Crystal & Space group & Case & Method & Remark & Result \\
\hline
clean (-111)-oriented slab of monoclinic ZrO2 & - & reaction Zr* + 2 Zn(CH3)2(g) → [2 Zn in Zr's place]* + Zr(CH3)4(g) at a top Zr atom (originally bonded to 6 O), periodic surface cell, 1.33 nm² in area & RPBE//r2SCAN+rVV10 & not checked against measurements & ΔE of the conversion reaction 5.43 eV \\
wurtzite BeO & - & point defect Fe(i) & r2SCAN with HSE06 band edges & a lower state may be missing; a charge may not be stable; a further charge may be stable & lowest stable charge state -4 e \\
Ti2AlN & P63/mmc & point defect Sb(N) & RPBE on r2SCAN geometries & not checked against measurements & Sb impurity formation energy, referenced to bulk Sb and N2 8.78 eV \\
InAlP2 & P-4m2 & Pb on In's site & DD-RSH-CAM & - & shortest Pb–P separation, defect charge -1 2.74 Å; Pb off-site displacement, q = -1 0.03 Å \\
GdScO3 with the perovskite structure & - & pseudomorphic (110) layer, equibiaxial strain 0%, crystal symmetry P-1, pseudocubic axis convention a ≤ b & DFT-PBEsol & the same calculation in PBEsol on the r2SCAN+rVV10 structure missed its lab check & optical dielectric constant ε_opt (E ∥ a) 4.93; clamped-ion permittivity along the b axis 4.66; high-frequency dielectric constant along c 4.94 \\
H-decorated O vacancy near the interface of amorphous HfO2 on amorphous SiO2 & - & 2.7 Å into the a-HfO2 from interface 1 & DFT-r2SCAN & one site in one model; a metastable level in HSE06; the passivant doesn't stay bonded at the defect; a nearby site is lower; a lower state of another sort isn't counted; the same calculation in HSE06 missed its lab check & E(+3/+2) − EV, with EV of amorphous HfO2 3.17 eV \\
the reaction SiH2N(CH3)2* → SiHN(CH3)2* + H* on Si-terminated HfSi(210) (axes b < c < a) & - & - & r2SCAN+rVV10//rev-vdW-DF2 & not checked against measurements & ΔrE for separately adsorbed species 0.11 eV \\
a shorted capacitor of wurtzite Al0.67Sc0.33N (0001) between Mo(110) electrodes & - & 8 cation planes thick, ordered alloy with zigzag chains of the rarer cation, bcc Mo strained to fit the film, single domain, with Ga in place of all the outermost cations at its top interface, polarized away from the top interface & PBEsol on r2SCAN+rVV10 geometries & not checked against measurements; an interface reacted & change in the top electron barrier on going from the stoichiometric to the off-stoichiometric interface -0.38 eV \\
fluorinated anatase TiO2(101), with 10.3 F per nm² & - & reaction Ti(Me2amd)2* + 2 F* → Ti vacancy + TiF2(Me2amd)2(g) (Me2amd = N,N'-dimethylacetamidinate) at a top Ti atom (originally bonded to 4 O and 2 F), 1.16 nm² cell & rev-vdW-DF2//r2SCAN+rVV10 & not checked against measurements; a state may be metastable & ΔE_des of the etch product 3.02 eV \\
freestanding ZrO2 membrane with (001) faces and 6 cation layers, derived from the monoclinic P21/c polymorph & - & (2×1) slab cell, clean, 2 La-for-Zr substitution and 1 V_O per 54 Å² surface unit cell, dopants in the surface cation plane & PBEsol on r2SCAN+rVV10 geometries & not checked against measurements; includes a lasting rearrangement of the host & ΔE_sol(La) (hex. La2O3 in, monoclinic ZrO2 out) -0.637 eV per La; dopant-induced shift in the vacuum-level step ΔE_vac (dopant side minus far side) -1.99 eV \\
indium zinc oxide (amorphous, 5 In per 1 Zn) & - & O atom (bonded to 4 In; 3.61 Å from the defect) at an O vacancy (charge +2; the missing O was bonded to 3 In; nearest metals In at 2.5 Å, In at 2.6 Å, In at 2.6 Å, In at 3.4 Å and In at 3.4 Å) & DFT-r2SCAN & such values missed their lab check; a learned potential made the glass & C_Q(¹⁷O) -3.09 MHz; η (EFG) 0.80 \\
ZrC & Fm-3m & In migration by the vacancy mechanism, on C's site, paired with a vacancy of C & PBEsol on r2SCAN geometries & the same calculation in r2SCAN missed its lab check & Q at fixed vacancy concentration 3.28 eV \\
bare Ru(0001) surface & - & band of the antisymmetric stretch of H bonded to Ru and Si (mixed with the bend of SiH bonded to three Ru; symmetric stretch of H bonded to Ru and Si; one mode per cell) at the reacting site before the step SiH3* → SiH2* + H* (earlier: SiH4 dissociates at its bond to H), computational cell 1.0 nm² in area & rev-vdW-DF2 & not checked against measurements; other bonds also changed, which the equation doesn't show & IR intensity per cell with the field normal to the surface 4.6 km/mol \\
Si–Ge bond oxidation in Si(GeH3)(OH)F-GeH3 (SiGe model cluster) by aqueous HO2⁻ & - & extra explicit H2O: 3, etchant: 1 mol/L, reaction type: multistep oxidation & r2SCAN-D4/SMD//B3LYP-D4 & this method missed its lab check & Gibbs free energy of the product complex relative to the separated reactants at 25 °C -480.2 kJ mol⁻¹ \\
hydroxylated α-cristobalite SiO2(101) (single silanols, 4.9 OH/nm²) & - & reaction O-Si(OEt)3* + N2H4 → O-Si(OEt)2(NHNH2)* + EtOH (co-reactant's ligand exchange; following O-H* + Si(OEt)4 → O-Si(OEt)3* + EtOH; the grafted Si is bonded to one O of the surface), simulation box cross-sectional area: 1.63 nm2 & HSE06-D3(BJ)//r2SCAN+rVV10 & - & calculated thin-slab Eg including surface states prior to reaction 7.08 eV; top of the slab's occupied states referenced to vacuum before the step -7.99 eV; position of the initial slab's lowest empty electronic state relative to E_vac -0.90 eV; calculated thin-slab Eg at the TS including surface states 6.37 eV; calculated thin-slab band gap including surface states after the reaction and removal of any gaseous product 6.48 eV; top of the slab's occupied states referenced to vacuum after the step once any gaseous product has left -7.22 eV \\
N_O near the a-Al2O3/a-In3GaZn2O8 interface & - & 0.1 Å into the a-In3GaZn2O8 from interface 1 & DFT-HSE06 & one site in one model; one charge is only metastable; the glass itself may hold the carrier; includes a wider rearrangement of the stack; its depth differs with its charge; this method missed its lab check & E(+2/+1) − EV, with EV of amorphous In3GaZn2O8 2.51 eV \\
reaction 2 HfCp2Cl2(g) + 1/2 H2(g) + 2 SiH4(g) → HfSi2(s) + HfCl4(g) + 17/2 C2H2(g) + 3 CH4(g) & - & - & r2SCAN+rVV10//rev-vdW-DF2 & this method missed its lab check, putting depositions too far uphill & reaction energy (electronic) 18.13 eV; free energy change of the reaction at 200 °C, 1 bar of each gas 11.34 eV; free energy change of the reaction at 300 °C, 1 bar of each gas 9.99 eV; free energy change of the reaction at 400 °C, 1 bar of each gas 8.64 eV \\
Si substituting for Al at the coincidence interface of RuAl(110) with Ti(0001) & - & most stable site, one solute atom per 1.26 nm², matched at 10:18 surface cells, rotated by 5.3°, Ti strained by -2.2% and -4.2% & DFT-r2SCAN & an idealized interface, with no sites tried inside the Ti; a lower structure may exist; a lower, rearranged form isn't counted & nearest Ru neighbour distance from the Si solute 2.39 Å; nearest Ti neighbour distance from the Si solute 2.69 Å; nearest Al neighbour distance from the Si solute 2.87 Å; Si solute Voronoi volume 13.0 Å³ \\
CuCl(110) slab & - & reaction Cu(CH3CN)* + CH3CN(g) → Cu(CH3CN)2* at a top Cu atom (originally bonded to 3 Cl), periodic surface cell, 1.60 nm² in area & HSE06-D3(BJ)//r2SCAN+rVV10 & not checked against measurements; the whole slab distorted, so it may not be the real surface & reaction energy ΔE for taking up the ligand -0.74 eV \\
cyclo[C(CH2CH3)(SiH2)CHCHCHCH]* + * → cyclo[C(CH2CH3)(SiH)CHCHCHCH]* + H* on CoSi2(110) (Co/Si-terminated) & - & - & optB88-vdW//rev-vdW-DF2 & the same calculation in rev-vdW-DF2 missed its lab check; no saddle was found on the path & Ea along the proposed path (from the adsorbed reactant) 0.16 eV \\
AlN(0001), with OH on three in four of the top Al atoms and H2O on the rest, after adsorbing 6.0 HCl per nm² & - & 1.00 nm² cell & r2SCAN+rVV10 & a rebuilt layer, which a real surface needn't reach; the polar slab has an unscreened field; the starting surface has a lower form & pre-modification mean Bader charge of surface N that becomes bonded to 1 added H -2.49 e; average Bader charge on surface N atoms with 1 added H, after surface modification -2.04 e; average initial length of the N–Al back bonds left unbroken by the modification, for surface N atoms that bond to 1 added H 1.890 Å; average backbond length to Al after the modification for surface N bound to 1 of the added H (intact backbonds only) 1.862 Å \\
indium zinc oxide (amorphous, 1 In per 1 Zn) & - & O atom (bonded to 2 In and 1 Zn; 2.57 Å from the defect) at interstitial H (charge -1; as H on metal; nearest metals Zn at 1.6 Å, In at 1.9 Å, Zn at 2.2 Å, In at 3.2 Å and In at 3.2 Å) & DFT-r2SCAN & such values missed their lab check; a learned potential made the glass; usually not the lowest form at this charge & C_Q(¹⁷O) 5.21 MHz; η (EFG) 0.10 \\
amorphous InGaZnO4 with a surface OH density of 6.9 nm⁻² & - & band of the Ga-O stretch of O bonded to two Ga and In (one mode per cell) at the reacting site before the step O-GaMe2* + H2O → O-GaMe(OH)* + CH4 (earlier: GaMe3 binds at O-H and loses Me as CH4), computational cell 1.2 nm² in area & rev-vdW-DF2 & not checked against measurements; one small patch, and a learned potential made the glass & IR intensity per cell with the field normal to the surface 15 km/mol \\
3C-SiC & F-43m & C on Si's site next to O on C's site, 3C polytype, charge +1, spin 1/2, about C3v symmetry, nucleus: C with 4 Si at 1.88 to 1.89 Å, 4.4 Å from the atom with the most spin, mean of 3 alike & PBEsol on HSE06 geometries & - & isotropic ¹³C hyperfine coupling constant 24.4 MHz; axial component b of the carbon-13 hyperfine tensor (A∥ = a + 2b) 0.69 MHz; net spin within the atom's Voronoi cell 0.011 electrons \\
sinoite (Si2N2O) & - & point defect Fe(Si), spin-polarized, total moment 4 μB at charge state 0 and 5 μB at charge state -1 & HISS + one-dimensional multiphonon theory with HSE06 coupling & from an extrapolated curve; near or past the s-wave limit, so it only shows fast capture; such values missed their lab check badly, and real capture can be far faster & σp (direct multiphonon, 300 K, q = -1) 5.2e-14 cm² \\
interstitial O in amorphous In-Ga-Zn oxide (In:Ga:Zn = 4:2:3) & - & at a site where it rests at charge 0 as a peroxide ion, with O bonded to In at 2.12 Å, In at 2.20 Å, In at 2.55 Å, and O bonded to Zn at 1.94 Å, In at 2.18 Å, Ga at 2.23 Å & HSE06 (relaxed in HSE06) & a learned potential made the glass; not checked against measurements, and a related check on crystals missed; one site in one model; includes a lasting rearrangement of the glass & Ec − ε(0/−) 0.54 eV \\
monoclinic HfO2 & P21/c & (Y(Hf)–Zr(Hf)) defect complex, charge 0, spin 1/2, about C1 symmetry, nucleus: O with 2 Hf at 2.14 to 2.16 Å and 1 Y at 2.37 Å, with the most spin & PBEsol on HSE06 geometries & - & isotropic hyperfine interaction with the oxygen-17 nucleus -16.9 MHz; axial component of the ¹⁷O hyperfine tensor, (A∥ − A_iso)/2 -67.4 MHz; ¹⁷O quadrupolar coupling constant CQ -7.53 MHz; net spin within the atom's Voronoi cell 0.462 electrons \\
InP & - & (N(P)–O(P)) defect complex, charge -1, C1 but nearly Cs symmetry, local vibrational mode: the highest of 5, mainly a stretch of In-N & DFT-r2SCAN & - & harmonic frequency ω 482 1/cm; vibrational wavenumber in the harmonic approximation using a cell with 64 sites and a single k point 482 1/cm; harmonic frequency ω with nitrogen-15 substituted for the defect's nitrogen-14 atom 467 1/cm \\
a shorted capacitor of wurtzite Ga0.67Sc0.33N (0001) between Al-ended IrAl(001) electrodes & - & 8 cation planes thick, ordered alloy with zigzag chains of the rarer cation, CsCl-type IrAl strained to fit the film, abrupt single-domain model, at the interface that the polarization points away from & r2SCAN+rVV10 & not checked against measurements & areal density of contacts between nitrogen in the film and aluminum in the electrode 10.6 per nm²; smallest interatomic separation between film-side N and electrode-side Al 1.87 Å; average N(film)–Al(electrode) bond length 1.92 Å; areal density of contacts between scandium in the film and aluminum in the electrode 9.4 per nm²; smallest interatomic separation between film-side Sc and electrode-side Al 2.82 Å; average Sc(film)–Al(electrode) bond length 3.12 Å \\
bare Ge(100), with buckled dimers (p(2×2)) & - & reaction WF6 → WF5* + F* (dissociative adsorption), slab model with a 1.28 nm² lateral cell & HSE06-D3(BJ)//r2SCAN+rVV10 & not checked against measurements & adsorption energy before reaction (negative if bound) -0.59 eV; product energy referenced to the separated reactants -0.75 eV; E(product, best site found) − E(separated reactants) -0.97 eV \\
amorphous Al2O3 on (-201) β-Ga2O3 & - & Ga atom (bonded to 1 H at 1.58 Å and 3 O at 1.88 to 1.93 Å; bonded to the added H; 0.2 Å into the β-Ga2O3 from the interface) at interstitial H (charge -1; 1.1 Å into the amorphous Al2O3 from the interface) in a stack & PBEsol ΔSCF on HSE06 geometries & atoms' shifts narrowly missed their lab check; one small model of the interface; the glass has partly ordered & core-level Ga 2p binding-energy shift relative to the mean line inside the β-Ga2O3 without the defect -0.95 eV; initial-state part of the Ga 2p shift (relative to the mean line inside the β-Ga2O3 without the defect) -0.71 eV; final-state (screening) part of the Ga 2p shift (relative to the mean line inside the β-Ga2O3 without the defect) -0.24 eV \\
second intermediate in the aqueous cleavage of the Si-N bond of Si(OSiH3)(NH2)2-NHSiH3 (a cluster model of silicon oxynitride) by water (helped by NH3) & - & 3 further explicit waters, etchant at 1 mol/L, associative path; at this point: adduct & ωB97M-V/SMD//B3LYP-D4 & - & Wiberg bond order between the central Si and the leaving N 0.73; intrinsic atomic orbital partial charge on the central silicon atom 1.73 e; IAO charge on the leaving N -1.17 e \\